In3NSb2 (space group I-4m2, tetragonal), neutral nitrogen vacancy (VN), 30-atom host supercell by r²SCAN -> density of states within about 0.4 eV of the Fermi energy 0.271 states/eV per atom
Fe5CoNi4 (space group P4/mmm), Li substituting for Ni (site 2 of 2), 25% Li by r²SCAN -> density of states within about 0.4 eV of the Fermi energy 0.655 states/eV per atom, spin polarisation in the vicinity of the Fermi level -61.13 %, total spin magnetic moment of the cell 17.39 μB, max. atomic spin moment ms 2.876 μB